Calculated properties

We ran CHGNet 0.3.0 (machine-learned potential) on a (010) slab of Na2MnCl4 (Pbam) (5.9-Å-thick slab) and found that its surface energy σ is 0.2 J/m².

When the (010) surface of In2GaAsSb2 (Imm2) (20.2 Å film) is calculated with PET-OMAD-S+D3(BJ) (machine-learned potential), the surface energy σ is 0.7 J/m².

We ran DFT (PBE) on a (100) slab of TiTaCo2Si2 (Pmn21) (7.3-Å-thick slab) (remark: doubtful: it includes the strain energy of another functional's geometry) and found that its surface energy σ is 2.8 J/m².

We ran MACE-MPA-0 (machine-learned potential) on the (010) surface of beta-ZrSi (Cmcm) (5.0 Å film) and found that its surface energy σ is 1.8 J/m².

When a (11-20) slab of LiAgF2 (P63/mmc) (7.3-Å-thick slab) is calculated with PET-MAD-S 1.6 (machine-learned potential), the surface energy σ is 0.7 J/m².

We ran rigid-ion Morse (force field) on a (010) slab of zirconium titanate (P2/c) (11.0-Å-thick slab) and found that its surface energy σ is 2.8 J/m².

When a (11-20) slab of MgZnSe2 (P3m1) (4.1-Å-thick slab) is calculated with DFT (PBE), the surface energy σ is 0.3 J/m².

We ran DFT (PBEsol) on a (110) slab of copper(II) selenide (F-43m) (3.8-Å-thick slab) and found that its surface energy σ is 0.5 J/m².

When a (10-10) slab of Au2CuSn3 (P-3m1) (11.1-Å-thick slab) is calculated with r2SCAN meta-GGA (remark: doubtful: it includes the strain energy of another functional's geometry), the surface energy σ is 0.7 J/m².

When a (001) slab of B27 iron monoboride (5.9-Å-thick slab) is calculated with r2SCAN meta-GGA (remark: doubtful: it includes the strain energy of another functional's geometry), the surface energy σ is 2.4 J/m².

We ran DFT (PBEsol) on a (100) slab of PtCu2 (I4/mmm) (6.9-Å-thick slab) and found that its surface energy σ is 2.1 J/m².

We ran DFT (PBE) on a (0001) slab of α-quartz germanium dioxide (9.6-Å-thick slab) and found that its surface energy σ is 0.5 J/m².

We ran DFT (PBE) on the (100) surface of TaVO5 (Pmn21) (3.8 Å film) and found that its surface energy σ is 0.4 J/m².

We ran r2SCAN meta-GGA on a (100) slab of TiSnO4 (I-4m2) (7.6-Å-thick slab) (remark: doubtful: it includes the strain energy of another functional's geometry) and found that its surface energy σ is 0.9 J/m².

We ran RPBE on a (110) slab of B2 iron rhodium (6.3-Å-thick slab) (remark: doubtful: it includes the strain energy of another functional's geometry) and found that its surface energy σ is 1.8 J/m².

When the (0001) surface of MoSn2 (P6222) (4.9 Å film) is calculated with DFT (PBEsol), the surface energy σ is 1.3 J/m².